Calculated properties

According to HSE06 on r2SCAN geometries, gallium mononitride (GaN) in F-43m (under [100] uniaxial tensile stress) (remark: past the first instability in r2SCAN; on a coarse k-mesh that may miss the band edges) has a band gap (at r2SCAN's highest stress) of 0.00 eV.

At the transition-state theory on r2SCAN+rVV10 with RPBE's prefactor level, a rhodium adatom on iron (100) (remark: this method missed its lab check on barriers; the prefactor is assumed, and may be tenfold off) shows a rate per path of exchange with a surface atom (25 °C) of 2.5e-10 s⁻¹, a rate per path of exchange with a surface atom (100 °C) of 6.9e-06 s⁻¹, a rate per path of exchange with a surface atom (250 °C) of 0.80 s⁻¹ and a rate per path of exchange with a surface atom (400 °C) of 510 s⁻¹.